DFT results

| Compound | Symmetry | Case | Method | Remark | Result |
|---|---|---|---|---|---|
| monoclinic ordered SnGe0.5Si1.5P4 | Pm, #6 | - | SevenNet-l3i5 (machine-learned potential) | without LO-TO splitting | highest zone-center phonon 509 cm-1 |
| rhombohedral Ti2Cu2Ag | R3m, #160 | - | PET-OMat-S (machine-learned potential) | - | formation energy 0.1 eV/atom |
| Ge8SSe7 | Pm | -3% biaxial strain in the (001) plane | rev-vdW-DF2 | - | longest distance from Ge to its first shell of neighbours 2.614 Å; strain normal to the (001) plane 0.864 % |
| cubic In6NBr3 | Fm-3m, #225 | on the lattice of Li6NBr3 | GGA-PBEsol | - | mean distance to the nearest neighbour 2.308 Å; mean distance from the In site to its first shell of neighbours 2.059 Å |